First-principles data

r2SCAN-D4/SMD//B3LYP-D4 predicts that the aqueous cleavage of the Si-H bond of SiH2(CH3)-H (a cluster model of hydrogen-rich SiC or SiCO) by F⁻ (3 further explicit waters, etchant at 1 mol/L, associative path) (remark: this method missed its lab check) has a Gibbs energy of the reactant complex relative to the separated reactants (25 °C) of 29.5 kJ/mol, a Gibbs energy of the first transition state relative to the separated reactants (Si-F forms, 25 °C) of 74.6 kJ/mol, a Gibbs energy of the intermediate relative to the separated reactants (adduct, 25 °C) of 65.5 kJ/mol, a Gibbs energy of the second transition state relative to the separated reactants (Si-H breaks and H transfer, 25 °C) of 90.6 kJ/mol and a Gibbs energy of the product complex relative to the separated reactants (25 °C) of -15.0 kJ/mol.
DLPNO-CCSD(T)/CBS//B3LYP-D4 plus ωB97M-V/SMD solvation gives the aqueous oxidation of the Si-Si bond of SiF3-SiH3 (a cluster model of silicon) by ClO⁻ (3 further explicit waters, etchant at 1 mol/L, multistep oxidation) (remark: this method missed its lab check) a Gibbs energy of the reactant complex relative to the separated reactants (25 °C) of 44.6 kJ/mol, a Gibbs energy of the intermediate relative to the separated reactants (adduct, 25 °C) of -15.3 kJ/mol, a Gibbs energy of the second transition state relative to the separated reactants (2 Si-O bonds form, Si-Si breaks, O-Cl breaks and 2 H transfers, 25 °C) of 53.5 kJ/mol and a Gibbs energy of the product complex relative to the separated reactants (25 °C) of -502.5 kJ/mol.
ωB97M-V/SMD//B3LYP-D4 predicts that the reaction [Si(OH)₃–OB(OH)₃]⁻(aq) + H₂PO₄⁻(aq) (Si–O cleavage, borosilicate glass cluster model) (3 further explicit waters, etchant at 1 mol/L, associative path) (remark: this method missed its lab check; continuum solvation is poor at so high a charge) has a Gibbs energy of the reactant complex relative to the separated reactants (25 °C) of -5.3 kJ/mol, a Gibbs energy of the first transition state relative to the separated reactants (Si-O forms and H transfer, 25 °C) of 46.6 kJ/mol, a Gibbs energy of the intermediate relative to the separated reactants (adduct, 25 °C) of 32.6 kJ/mol, a Gibbs energy of the second transition state relative to the separated reactants (Si-O breaks, 25 °C) of 33.0 kJ/mol and a Gibbs energy of the product complex relative to the separated reactants (25 °C) of 8.6 kJ/mol.
ωB97M-V/C-PCM//B3LYP-D4 predicts that the aqueous cleavage of the Ti-N bond of Ti(OOH)(OH)2-NHTi(OH)3 (a cluster model of titanium nitride in peroxide) by HCl (3 further explicit waters, etchant at 1 mol/L, its parts already together, a path on which the metal first binds the new group) (remark: this method missed its lab check; includes the metal's uptake of water; the metal may hold too few waters; forms with a further bridge, which can be much lower, were left out) has a Gibbs energy of the reactant complex relative to the separated reactants (25 °C) of -74.8 kJ/mol, a Gibbs energy of the first transition state relative to the separated reactants (Ti-Cl forms, 25 °C) of -38.5 kJ/mol and a Gibbs energy of the product complex relative to the separated reactants (25 °C) of -130.0 kJ/mol.
r2SCAN-D4/SMD//B3LYP-D4 predicts that aqueous-phase Si–N bond scission via acidic hydrolysis with H₃O⁺ at the SiF₂-NH site of a SiF₂NH(SiH₂NH)₃ ring cluster representing silicon nitride (3 further explicit waters, etchant at 1 mol/L, associative path) (remark: this method missed its lab check) has a Gibbs energy of the reactant complex relative to the separated reactants (25 °C) of 34.5 kJ/mol, a Gibbs energy of the first transition state relative to the separated reactants (Si-O forms, 25 °C) of 53.2 kJ/mol, a Gibbs energy of the first intermediate relative to the separated reactants (adduct, 25 °C) of 13.0 kJ/mol, a Gibbs energy of the second intermediate relative to the separated reactants (adduct, 25 °C) of 10.3 kJ/mol, a Gibbs energy of the third transition state relative to the separated reactants (Si-N breaks, 25 °C) of 24.4 kJ/mol and a Gibbs energy of the product complex relative to the separated reactants (25 °C) of -50.9 kJ/mol.
ωB97M-V/C-PCM//B3LYP-D4 gives acid hydrolysis of the Si–O bond in the low-k organosilicate cluster model Si(CH₃)(OH)₂-OSiH₃ by aqueous H₃O⁺ (6 further explicit waters, etchant at 1 mol/L, associative path) (remark: this method missed its lab check; probably too high, as the hydronium must stay beside the bond) a Gibbs energy of the reactant complex relative to the separated reactants (25 °C) of 16.0 kJ/mol, a Gibbs energy of the first transition state relative to the separated reactants (Si-O forms and H transfer, 25 °C) of 72.6 kJ/mol, a Gibbs energy of the intermediate relative to the separated reactants (adduct, 25 °C) of 71.8 kJ/mol, a Gibbs energy of the second transition state relative to the separated reactants (Si-O breaks, 25 °C) of 74.6 kJ/mol and a Gibbs energy of the product complex relative to the separated reactants (25 °C) of 44.3 kJ/mol.
PBE0-D3(BJ)/SMD//B3LYP-D4 predicts that the attack of HF₂⁻, accompanied by NH₄⁺, that cleaves the Si–O bond of Si(OSiH₃)(OH)F-OSiH₃ (a molecular model of SiO₂) in water (3 further explicit waters, etchant at 1 mol/L, its parts already together, associative path) (remark: this method missed its lab check) has a Gibbs energy of the reactant complex relative to the separated reactants (25 °C) of 20.3 kJ/mol, a Gibbs energy of the first intermediate relative to the separated reactants (adduct, 25 °C) of 23.0 kJ/mol, a Gibbs energy of the second intermediate relative to the separated reactants (adduct, 25 °C) of 33.4 kJ/mol, a Gibbs energy of the third transition state relative to the separated reactants (Si-O breaks, 25 °C) of 44.8 kJ/mol and a Gibbs energy of the product complex relative to the separated reactants (25 °C) of 8.0 kJ/mol.
ωB97M-V/SMD//B3LYP-D4 gives the oxidative attack of aqueous ClO⁻ on the Si–Ge bond of the SiH(GeH₃)(OH)–GeH₃ cluster model of SiGe (3 further explicit waters, etchant at 1 mol/L, one-step oxidation) (remark: this method missed its lab check) a Gibbs energy of the reactant complex relative to the separated reactants (25 °C) of 18.4 kJ/mol, a Gibbs energy of the transition state relative to the separated reactants (Si-O forms, Ge-O forms, Si-Ge breaks and O-Cl breaks, 25 °C) of 39.4 kJ/mol and a Gibbs energy of the product complex relative to the separated reactants (25 °C) of -419.7 kJ/mol.